{"compound": "trimethylsilylated α-cristobalite SiO2(101) with 2.4 OSiMe3 and 2.4 OH per nm²", "system": "etch step (*O)Si(CH3)3 + H2O(g) → *OH + Si(CH3)3(OH)(g) (H2O breaking the last Si-O back bond), simulation cell with a 1.63 nm² cross-section parallel to the surface", "method": "ωB97M-V//r²SCAN+rVV10 with a CCSD(T) cluster correction", "remark": "not checked against measurements", "adsorption energy before reaction (negative if bound) [eV]": -0.74, "reaction energy (from the separated reactants to the separated products) [eV]": 0.26, "reaction energy (from the separated reactants to the adsorbed products, before desorption) [eV]": -0.59, "desorption energy of the gaseous product [eV]": 0.85}
{"compound": "(110) face of silicon capped with hydrogen atoms", "system": "reaction Ge2H6(g) + H* → GeH3* + GeH4(g) (exchange with a surface group; the molecule's Ge atom gives one of its own H atoms to the leaving group, and takes the surface's) at a surface Si atom, cell cross-section 1.25 nm² parallel to the surface", "method": "ωB97M-V//r²SCAN+rVV10", "remark": "not checked against measurements", "adsorption energy before reaction (negative if bound) [eV]": -0.30, "reaction energy (from the separated reactants to the separated products) [eV]": -0.09, "reaction energy (from the separated reactants to the adsorbed products, before desorption) [eV]": -0.30, "desorption energy of the gaseous product [eV]": 0.21}
{"compound": "otherwise hydrogen-terminated silicon (001)-(2×1) with one carbon atom in the nearest equivalent top site not bonded to the reaction site", "system": "reaction SiH2Cl2(g) → SiH2Cl* + Cl* (dissociative adsorption) at the two atoms of one dimer (bare Si and bare Si), cell cross-section 2.36 nm² parallel to the surface", "method": "r²SCAN+rVV10", "remark": "not checked against measurements", "adsorption energy before reaction (negative if bound) [eV]": -0.42, "reaction energy (from the separated reactants to the product) [eV]": -2.39}
{"compound": "unmodified anatase TiO2(101)", "system": "etch step *TiCl + HCl(g) → *TiCl-Cl + H (on 1 O) (HCl splitting its H-Cl bond; once the site has reacted with 1 HCl), simulation cell with a 1.16 nm² cross-section parallel to the surface", "method": "ωB97M-V//r²SCAN+rVV10", "remark": "not checked against measurements", "adsorption energy before reaction (negative if bound) [eV]": -0.64}